We ran r2SCAN meta-GGA on the rhombohedral Mn3TeO6(01-12) surface (No. 148) and found that its E_surf is 0.82 J m-2.
When hexagonal Cu2HfGa (No. 194) is calculated with r2SCAN meta-GGA, the D_calc is 10.50 g/cm^3, the signed distance to the hull of all other phases (positive above) is 26 meV/atom, the E_coh per atom is 4.57 eV atom⁻¹ and the DOS at the Fermi level is 0.37 per eV per atom.
We ran at 0 K, r2SCAN+rVV10 on monoclinic MgZn2Te3 (No. 9) and found that its maximum clamped Pockels coefficient r^S is 3.60 pm/V, its maximum n³r (clamped) is 63.2 pm/V and its n³r^S/ε in the optimum orientation (ε ∥ applied field) is 6.83 pm/V.
We ran r2SCAN meta-GGA on monoclinic Cu2SnSe2S (No. 9) and found that its average volume per atom is 22.1 Å^3/atom.